When Ba3IrZn2 (Pnma, orthorhombic) is calculated with r2SCAN meta-GGA, the free-carrier plasma frequency is 1.69 eV, the vF,rms is 2.17 ×10⁵ m/s, the ρ0 × λ is 41.2 ×10⁻¹⁶ Ω m², the minimum plasma energy ħω_p is 1.41 eV, the highest plasma frequency ωp in any direction is 2.11 eV and the product of bulk resistivity and mean free path (ρ0λ) along the optimal axis is 29.2 ×10⁻¹⁶ Ω m². We ran r2SCAN meta-GGA on LuTc2 (P63/mmc, hexagonal) and found that its free-carrier plasma frequency is 4.12 eV, its vF,rms is 3.17 ×10⁵ m/s, its ρ0 × λ is 10.9 ×10⁻¹⁶ Ω m², its minimum plasma energy ħω_p is 3.83 eV, its highest plasma frequency ωp in any direction is 4.25 eV and its product of bulk resistivity and mean free path (ρ0λ) along the optimal axis is 10.5 ×10⁻¹⁶ Ω m². We ran r2SCAN meta-GGA on WIr (P4/mmm, tetragonal) and found that its free-carrier plasma frequency is 7.34 eV, its vF,rms is 8.83 ×10⁵ m/s, its ρ0 × λ is 8.32 ×10⁻¹⁶ Ω m², its minimum plasma energy ħω_p is 6.74 eV, its highest plasma frequency ωp in any direction is 7.62 eV and its product of bulk resistivity and mean free path (ρ0λ) along the optimal axis is 7.61 ×10⁻¹⁶ Ω m². When Nb3In (P4/mmm, tetragonal) is calculated with r2SCAN meta-GGA, the free-carrier plasma frequency is 3.86 eV, the vF,rms is 4.56 ×10⁵ m/s, the ρ0 × λ is 15.9 ×10⁻¹⁶ Ω m², the minimum plasma energy ħω_p is 3.00 eV, the highest plasma frequency ωp in any direction is 4.23 eV and the product of bulk resistivity and mean free path (ρ0λ) along the optimal axis is 13.7 ×10⁻¹⁶ Ω m². We ran r2SCAN meta-GGA on Sr2GaAl (P21/m, monoclinic) and found that its free-carrier plasma frequency is 2.90 eV, its vF,rms is 3.76 ×10⁵ m/s, its ρ0 × λ is 23.6 ×10⁻¹⁶ Ω m², its minimum plasma energy ħω_p is 2.23 eV, its highest plasma frequency ωp in any direction is 3.59 eV and its product of bulk resistivity and mean free path (ρ0λ) along the optimal axis is 15.6 ×10⁻¹⁶ Ω m². We ran r2SCAN meta-GGA on SrAg2Sn2 (I4/mmm, tetragonal) and found that its free-carrier plasma frequency is 6.48 eV, its vF,rms is 10.2 ×10⁵ m/s, its ρ0 × λ is 12.5 ×10⁻¹⁶ Ω m², its minimum plasma energy ħω_p is 4.85 eV, its highest plasma frequency ωp in any direction is 7.15 eV and its product of bulk resistivity and mean free path (ρ0λ) along the optimal axis is 10.6 ×10⁻¹⁶ Ω m². When Sr2Au4InGe3 (P-4m2, tetragonal) is calculated with r2SCAN meta-GGA, the free-carrier plasma frequency is 4.95 eV, the vF,rms is 7.52 ×10⁵ m/s, the ρ0 × λ is 15.5 ×10⁻¹⁶ Ω m², the minimum plasma energy ħω_p is 4.18 eV, the highest plasma frequency ωp in any direction is 5.29 eV and the product of bulk resistivity and mean free path (ρ0λ) along the optimal axis is 13.4 ×10⁻¹⁶ Ω m². We ran r2SCAN meta-GGA on GdCuSi2 (Cmcm, orthorhombic) and found that its free-carrier plasma frequency is 3.28 eV, its vF,rms is 5.61 ×10⁵ m/s, its ρ0 × λ is 27.1 ×10⁻¹⁶ Ω m², its minimum plasma energy ħω_p is 3.11 eV, its highest plasma frequency ωp in any direction is 3.47 eV and its product of bulk resistivity and mean free path (ρ0λ) along the optimal axis is 25.1 ×10⁻¹⁶ Ω m². When Zn2Ga9Al (P4/mmm, tetragonal) is calculated with r2SCAN meta-GGA, the free-carrier plasma frequency is 11.14 eV, the vF,rms is 14.7 ×10⁵ m/s, the ρ0 × λ is 6.09 ×10⁻¹⁶ Ω m², the minimum plasma energy ħω_p is 10.74 eV, the highest plasma frequency ωp in any direction is 11.91 eV and the product of bulk resistivity and mean free path (ρ0λ) along the optimal axis is 5.32 ×10⁻¹⁶ Ω m². We ran r2SCAN meta-GGA on Ca2NiGa7 (P-4m2, tetragonal) and found that its free-carrier plasma frequency is 4.83 eV, its vF,rms is 7.23 ×10⁵ m/s, its ρ0 × λ is 16.1 ×10⁻¹⁶ Ω m², its minimum plasma energy ħω_p is 3.25 eV, its highest plasma frequency ωp in any direction is 5.46 eV and its product of bulk resistivity and mean free path (ρ0λ) along the optimal axis is 13.0 ×10⁻¹⁶ Ω m². When CdBi2 (Pnnm, orthorhombic) is calculated with r2SCAN+rVV10, the free-carrier plasma frequency is 5.91 eV, the vF,rms is 9.30 ×10⁵ m/s, the ρ0 × λ is 14.6 ×10⁻¹⁶ Ω m², the minimum plasma energy ħω_p is 4.60 eV, the highest plasma frequency ωp in any direction is 7.81 eV and the product of bulk resistivity and mean free path (ρ0λ) along the optimal axis is 9.36 ×10⁻¹⁶ Ω m². We ran r2SCAN meta-GGA on Zr5In4Ga (P4/mmm, tetragonal) and found that its free-carrier plasma frequency is 4.47 eV, its vF,rms is 5.59 ×10⁵ m/s, its ρ0 × λ is 14.3 ×10⁻¹⁶ Ω m², its minimum plasma energy ħω_p is 2.42 eV, its highest plasma frequency ωp in any direction is 5.20 eV and its product of bulk resistivity and mean free path (ρ0λ) along the optimal axis is 10.4 ×10⁻¹⁶ Ω m². When RbCd4As2P (R-3m, rhombohedral) is calculated with r2SCAN+rVV10, the free-carrier plasma frequency is 0.47 eV, the vF,rms is 2.91 ×10⁵ m/s, the ρ0 × λ is 766 ×10⁻¹⁶ Ω m², the minimum plasma energy ħω_p is 0.16 eV, the highest plasma frequency ωp in any direction is 0.57 eV and the product of bulk resistivity and mean free path (ρ0λ) along the optimal axis is 552 ×10⁻¹⁶ Ω m². When Sc2ZrZn (Imm2, orthorhombic) is calculated with r2SCAN meta-GGA, the free-carrier plasma frequency is 3.29 eV, the vF,rms is 3.01 ×10⁵ m/s, the ρ0 × λ is 14.4 ×10⁻¹⁶ Ω m², the minimum plasma energy ħω_p is 2.65 eV, the highest plasma frequency ωp in any direction is 4.12 eV and the product of bulk resistivity and mean free path (ρ0λ) along the optimal axis is 10.1 ×10⁻¹⁶ Ω m². We ran r2SCAN meta-GGA on Co2GeP (P21/c) and found that its free-carrier plasma frequency is 1.80 eV, its vF,rms is 3.08 ×10⁵ m/s, its ρ0 × λ is 49.9 ×10⁻¹⁶ Ω m², its minimum plasma energy ħω_p is 1.31 eV, its highest plasma frequency ωp in any direction is 2.50 eV and its product of bulk resistivity and mean free path (ρ0λ) along the optimal axis is 29.4 ×10⁻¹⁶ Ω m². We ran r2SCAN+rVV10 on La3PtSe2 (Immm, orthorhombic) and found that its free-carrier plasma frequency is 2.74 eV, its vF,rms is 3.11 ×10⁵ m/s, its ρ0 × λ is 22.1 ×10⁻¹⁶ Ω m², its minimum plasma energy ħω_p is 2.26 eV, its highest plasma frequency ωp in any direction is 3.49 eV and its product of bulk resistivity and mean free path (ρ0λ) along the optimal axis is 14.9 ×10⁻¹⁶ Ω m². We ran r2SCAN meta-GGA on Na3Zn2PdO6 (C2/m, monoclinic) and found that its free-carrier plasma frequency is 1.39 eV, its vF,rms is 1.11 ×10⁵ m/s, its ρ0 × λ is 29.8 ×10⁻¹⁶ Ω m², its minimum plasma energy ħω_p is 0.99 eV, its highest plasma frequency ωp in any direction is 1.59 eV and its product of bulk resistivity and mean free path (ρ0λ) along the optimal axis is 23.5 ×10⁻¹⁶ Ω m². When Nb2RuAu (P4/mmm, tetragonal) is calculated with r2SCAN meta-GGA, the free-carrier plasma frequency is 6.18 eV, the vF,rms is 5.92 ×10⁵ m/s, the ρ0 × λ is 8.01 ×10⁻¹⁶ Ω m², the minimum plasma energy ħω_p is 6.13 eV, the highest plasma frequency ωp in any direction is 6.30 eV and the product of bulk resistivity and mean free path (ρ0λ) along the optimal axis is 7.99 ×10⁻¹⁶ Ω m². We ran r2SCAN meta-GGA on Fe5Ir6Ga (Cmmm, orthorhombic) and found that its free-carrier plasma frequency is 1.37 eV, its vF,rms is 2.00 ×10⁵ m/s, its ρ0 × λ is 65.9 ×10⁻¹⁶ Ω m², its minimum plasma energy ħω_p is 1.30 eV, its highest plasma frequency ωp in any direction is 1.44 eV and its product of bulk resistivity and mean free path (ρ0λ) along the optimal axis is 62.1 ×10⁻¹⁶ Ω m². We ran r2SCAN meta-GGA on Ag5AuSe4 (C2/m) and found that its free-carrier plasma frequency is 1.27 eV, its vF,rms is 2.59 ×10⁵ m/s, its ρ0 × λ is 85.8 ×10⁻¹⁶ Ω m², its minimum plasma energy ħω_p is 0.98 eV, its highest plasma frequency ωp in any direction is 1.62 eV and its product of bulk resistivity and mean free path (ρ0λ) along the optimal axis is 55.9 ×10⁻¹⁶ Ω m². When CsCl-type YIn is calculated with r2SCAN meta-GGA, the free-carrier plasma frequency is 3.75 eV, the vF,rms is 5.53 ×10⁵ m/s and the ρ0 × λ is 22.5 ×10⁻¹⁶ Ω m². When CaYSc2S4 (P2/m) is calculated with r2SCAN meta-GGA, the free-carrier plasma frequency is 4.69 eV, the vF,rms is 6.03 ×10⁵ m/s, the ρ0 × λ is 14.4 ×10⁻¹⁶ Ω m², the minimum plasma energy ħω_p is 4.51 eV, the highest plasma frequency ωp in any direction is 4.94 eV and the product of bulk resistivity and mean free path (ρ0λ) along the optimal axis is 13.3 ×10⁻¹⁶ Ω m². We ran r2SCAN meta-GGA on CsBaHg4 (P6/mmm, hexagonal) and found that its free-carrier plasma frequency is 3.13 eV, its vF,rms is 4.91 ×10⁵ m/s, its ρ0 × λ is 26.2 ×10⁻¹⁶ Ω m², its minimum plasma energy ħω_p is 1.56 eV, its highest plasma frequency ωp in any direction is 3.68 eV and its product of bulk resistivity and mean free path (ρ0λ) along the optimal axis is 19.9 ×10⁻¹⁶ Ω m². We ran r2SCAN meta-GGA on CaZnAl3 (I4mm, tetragonal) and found that its free-carrier plasma frequency is 4.85 eV, its vF,rms is 8.98 ×10⁵ m/s, its ρ0 × λ is 20.7 ×10⁻¹⁶ Ω m², its minimum plasma energy ħω_p is 2.54 eV, its highest plasma frequency ωp in any direction is 5.66 eV and its product of bulk resistivity and mean free path (ρ0λ) along the optimal axis is 15.5 ×10⁻¹⁶ Ω m².